First-principles data

formula, system, method, remark, "nearest-neighbour C–F distance, charge state +5 [Å]", displacement of C from the lattice site in charge state +5 [Å], "nearest-neighbour C–F distance, charge state +3 [Å]", displacement of C from the lattice site in charge state +3 [Å], "nearest-neighbour C–F distance, charge state +2 [Å]", displacement of C from the lattice site in charge state +2 [Å]
tetragonal MgF2, substitutional carbon on the fluorine site, HSE06 hybrid DFT, this charge state isn't settled, 1.28, 1.97, 1.29, 1.44, 1.43, 1.63